First-principles data

bare W(110) surface, surface W atom (bonded to 10 W, and to C of the adsorbate; level with the adsorbate-free surface's top heavy atom; one of 2 alike) beside reacted InMe3 (split into CH3In (on W) and 2 × CH3 (on W)), 0.88 nm⁻² coverage; r2SCAN ΔSCF on r2SCAN+rVV10 geometries (remark: its lab check passed, but had no case like this; other products may be lower); tungsten 4f7/2 electron binding energy below the Fermi level after calibration against a single experimental peak 31.19 eV; W 4f7/2 CLS relative to the substrate component -0.20 eV; initial-state contribution to the W 4f7/2 core-level shift relative to the substrate peak -0.06 eV; final-state contribution to the W 4f7/2 core-level shift relative to the substrate peak -0.14 eV